Simulation summary

compound & symmetry & method & result \\
\hline
C$_{13}$H$_{10}$ClNO & P-1, No. 2 & r2SCAN+rVV10 & C$_{11}$ 26.0 GPa; C$_{12}$ 12.6 GPa; C$_{13}$ 6.2 GPa; C$_{22}$ 16.2 GPa; C$_{23}$ 5.4 GPa; C$_{33}$ 43.0 GPa \\
Ba2PN3 & P-1 & r²SCAN & C$_{44}$ 47.3 GPa; C$_{55}$ 31.7 GPa; C$_{66}$ 15.1 GPa; C$_{14}$ -2.5 GPa; C$_{15}$ 1.2 GPa; C$_{16}$ -2.4 GPa \\